HSE06 predicts that CaMg₆ZnO₈ in P4/mmm, #123 has a computed energy band gap of 4.80 eV.

r2SCAN+rVV10 predicts that La₄GeS₃ in I4/mmm, #139 has a CIELAB lightness of 59, an a* of 4, a b* (CIELAB color) of 1 and a CIELAB chroma C* of 4.

r2SCAN+U gives NiMn₁₅O₃₂ in R3̄m, #166 a net magnetization of 1.00 T.

r²SCAN gives YCu2Al in Fm-3m an imaginary part of the interband dielectric function at 3 eV of 13 and an imaginary part of the interband dielectric function at 5 eV of 8.8.

HSE06 gives Fr₂MnF₄ in I4/mmm, #139 a computed lowest direct bandgap of 4.63 eV and a computed Eg (with SOC) of 4.56 eV.

r²SCAN predicts that Hf₂RuIr in P4/mmm, #123 has an imaginary part of the interband dielectric function at 3 eV of 14 and an imaginary part of the interband dielectric function at 5 eV of 13.

r²SCAN predicts that Ti₃Pd₄P₄ in Pm, #6 has a V/N of 15.3 Å³ per atom.

r2SCAN+rVV10 gives BaPdP in P21/c a NN Pd–P separation of 2.29 Å and a NN Ba–Pd separation of 3.29 Å.

r2SCAN+rVV10 predicts that lithium iodide (LiI) in P6₃/mmc, #194 has an energy spacing of the two uppermost valence bands of 0.00 eV.

r²SCAN gives Ti₃Ir₂Cu in Cmmm, #65 a principal component of the electric field gradient at the copper site of -3.87 ×10²¹ V/m², an EFG asymmetry (Cu) of 0.19, a Cu quadrupolar coupling constant CQ (absolute value) of 20.6 MHz and a highest pure quadrupole resonance frequency of copper of 10.4 MHz.

r2SCAN+rVV10 gives RbBeGaBr₄ in P2₁/m, #11 a V/N of 29.2 Å³ per atom.

r²SCAN predicts that PbZr(BO3)2 in R-3c has a principal component of the electric field gradient at the lead site of -7.72 ×10²¹ V/m², an EFG asymmetry (Pb) of 0.00, a principal component of the electric field gradient at the zirconium site of -1.67 ×10²¹ V/m², an EFG asymmetry (Zr) of 0.00, a Zr quadrupolar coupling constant CQ (absolute value) of 7.10 MHz and a highest pure quadrupole resonance frequency of zirconium of 2.13 MHz.

r²SCAN predicts that AgBi₂CuO₂S₂ in P4̄m2, #115 has a hole effective mass in the ab plane of 0.65 m_e and a hole effective mass along c of 2.0 m_e.

r2SCAN+rVV10 gives MgP₄O₆Cl₁₀ in P1̄, #2 a first-order pressure coefficient of the electronic gap of 15.3 meV/GPa, a computed volumetric deformation potential of the energy gap of -0.15 eV, a computed volume deformation potential of the minimum direct band gap of -0.15 eV and a B of 9.6 GPa.

r²SCAN predicts that Ag₄Au₂Sn in C2/m, #12 has an imaginary part of the interband dielectric function at 3 eV of 7.8 and an imaginary part of the interband dielectric function at 5 eV of 4.1.

r²SCAN gives Zr2NiZn3 in P63/mmc a 400–700 nm absorption cross section per volume of a sphere in water in the small-particle limit of 18 μm²/μm³ and a 700–1350 nm absorption cross section per volume of a sphere in water in the small-particle limit of 4.8 μm²/μm³.

r2SCAN+rVV10 gives Ag₃GeTe₄ in I4̄2m, #121 a density of states at the Fermi energy including spin-orbit interaction of 0.54 per eV per atom.

r2SCAN shifted to the HSE06 gap predicts that CaBi₂O₅ in C2/c, #15 has a n∞ of 3.05, an electronic contribution to the dielectric constant of 9.32, a refractive index at a wavelength of 589 nm of 2.16, a double refraction at long wavelengths of 1.000, a refractive-index anisotropy at 589 nm of 0.176 and a lowest photon energy with direct absorption coefficient α_dir ≥ 1 μm⁻¹ of 0.68 eV.

r2SCAN+U predicts that NaCrP2O7 in P21/c has a rigidity modulus of 56.5 GPa, an elastic modulus of 140 GPa, a Poisson's ratio of 0.24, a crystal density of 3.28 g/cm³, a B of 85.8 GPa and an A^U of 0.71.

r²SCAN predicts that V4AuC3 in P63/mmc has a NN V–C separation of 1.98 Å and a NN V–Au separation of 2.84 Å.

r²SCAN predicts that V3W2Ru in P4/mmm has an ε′(633 nm) of 2.6 and an Im(ε) at 633 nm of 34.

r²SCAN gives CeCo₄B₄ in P4₂/nmc, #137 a plasma frequency of 2.11 eV, a r.m.s. Fermi speed of 2.55 ×10⁵ m/s, a resistivity–mean free path product (ρλ) of 31.0 ×10⁻¹⁶ Ω m², a smallest intraband plasma frequency of 1.63 eV, a maximum Drude plasma frequency of 2.31 eV and a resistivity–mean free path product along the best axis of 28.3 ×10⁻¹⁶ Ω m².

r²SCAN gives Ta₁₅Nb in Cmmm, #65 a 400–700 nm absorption cross section per volume of a sphere in water in the small-particle limit of 19 μm²/μm³ and a 700–1350 nm absorption cross section per volume of a sphere in water in the small-particle limit of 3.5 μm²/μm³.

r2SCAN+SOC predicts that Y₂(CN₂)NBr in Cmmm, #65 has a spin-splitting energy ΔE (VB) of 0.00 meV, an α (VB spin splitting) of 0.00 eV Å, a conduction-band spin splitting of 0.00 meV and a coefficient α of the linear-in-k spin splitting in the conduction band of 0.00 eV Å.

r²SCAN gives IrPdZnSn in I4̄m2, #119 an unscreened Drude plasma energy of 6.28 eV, a minimum unscreened plasma energy over polarizations of 5.08 eV, a lowest plasmon frequency of 15.70 eV, a −Re(ε)/Im(ε) at a wavelength of 633 nm of 0.08, an αs (opaque sample) of 40 % and a luminous transmittance T_lum for a 10 nm thin film of 33 %.

r²SCAN gives Ni₅Si in Cm, #8 a principal component of the electric field gradient at the silicon site of 1.98 ×10²¹ V/m² and an EFG asymmetry (Si) of 0.12.

r²SCAN gives Mg5Ir in C2/m an imaginary part of the interband dielectric function at 0.5 eV of 43, an imaginary part of the interband dielectric function at 0.75 eV of 49, an imaginary part of the interband dielectric function at 1 eV of 48, an imaginary part of the interband dielectric function at 1.25 eV of 41, an imaginary part of the interband dielectric function at 1.5 eV of 30 and an imaginary part of the interband dielectric function at 2 eV of 17.

r²SCAN gives AuRu₂O₃F₆ in Cm, #8 a V/N of 14.5 Å³ per atom.

r²SCAN gives Zr₂NbZn₆ in P6/mmm, #191 a V/N of 16.4 Å³ per atom.

r²SCAN predicts that V₅W₄Rh in P4/mmm, #123 has a N(EF) of 0.67 per eV per atom.

r2SCAN+rVV10 predicts that AuInSe₂ in C2, #5 has an energy spacing of the two uppermost valence bands of 0.35 eV.

r2SCAN+SOC predicts that cubic perovskite sodium niobate has a coefficient α of the linear-in-k spin splitting in the conduction band of 0.00 eV Å.